DFT results

Formula; Symmetry; Method; Volume per atom [Å³/atom]
Sn3Pb4S6Se; Cm, no. 8; DFT-PBEsol; 25